Computed values

At the PET-OMat-S (machine-learned potential) level, InGaNAs (R3m) shows a mean atomic volume of 19.5 Å^3/atom. At the rSCAN level, ScInYN3 (P3m1) shows a mean atomic volume of 12.9 Å^3/atom.